compound  space group  functional  result
ClCs2F3Pd  Amm2  DFT-PBEsol  shear modulus (VRH average) 8.60 GPa; E_VRH 21.96 GPa; ν_H 0.277; speed of sound (longitudinal, polycrystalline) 2.545 km s⁻¹; transverse sound velocity v_t of the polycrystalline aggregate 1.414 km s⁻¹
MgOSr3  Pm-3m  SevenNet-l3i5 (machine-learned potential)  shear modulus (VRH average) 17.38 GPa; E_VRH 43.96 GPa; stiffness matrix element C11 50.73 GPa; stiffness matrix element C12 21.34 GPa; stiffness matrix element C44 19.44 GPa; ν_H 0.265
CsIn2O4Rb  I-4  DFT-PBEsol  shear modulus (VRH average) 15.67 GPa; E_VRH 42.30 GPa; stiffness matrix element C11 102.2 GPa; stiffness matrix element C12 36.89 GPa; stiffness matrix element C13 39.00 GPa; stiffness matrix element C33 40.86 GPa
cubic antiperovskite Ca3OSn  -  PET-OMAD-S (machine-learned potential)  shear modulus (VRH average) 46.12 GPa; E_VRH 110.0 GPa; stiffness matrix element C11 109.2 GPa; stiffness matrix element C12 34.59 GPa; stiffness matrix element C44 53.13 GPa; ν_H 0.192
Cd3MgSe2Te2  Cmm2  PET-OMat-S (machine-learned potential)  shear modulus (VRH average) 14.08 GPa; E_VRH 37.70 GPa; ν_H 0.339; speed of sound (longitudinal, polycrystalline) 3.409 km s⁻¹; transverse sound velocity v_t of the polycrystalline aggregate 1.684 km s⁻¹; Debye temperature derived from elastic moduli 176.6 K
GeSSe3Sn  P3m1  PET-OMat-S+D3(BJ) (machine-learned potential)  shear modulus (VRH average) 19.43 GPa; E_VRH 50.53 GPa; stiffness matrix element C11 112.0 GPa; stiffness matrix element C12 43.96 GPa; stiffness matrix element C13 16.45 GPa; stiffness matrix element C33 47.79 GPa
K2Li2P2Sr  R-3m  MACE-MPA-0 (machine-learned potential)  shear modulus (VRH average) 9.25 GPa; E_VRH 23.45 GPa; stiffness matrix element C11 51.05 GPa; stiffness matrix element C12 11.38 GPa; stiffness matrix element C13 6.98 GPa; stiffness matrix element C33 18.02 GPa
PdNiCu4  P4/mmm  SevenNet-l3i5 (machine-learned potential)  shear modulus (VRH average) 40.20 GPa; E_VRH 111.2 GPa; stiffness matrix element C11 246.2 GPa; stiffness matrix element C12 121.1 GPa; stiffness matrix element C13 158.5 GPa; stiffness matrix element C33 151.4 GPa